DFT results

DFT-PBE run on hexagonal Rh6PbAs4 (P-6m2) finished: V/N = 16.1 Å^3/atom
DFT-r2SCAN run on orthorhombic NaRaI3 (Pnma) finished: V/N = 42.2 Å^3/atom
DFT-r2SCAN run on NiSiP (P21/c) finished: V/N = 13.4 Å^3/atom
r2SCAN+rVV10 run on rhombohedral Na2F (R-3m) finished: V/N = 19.0 Å^3/atom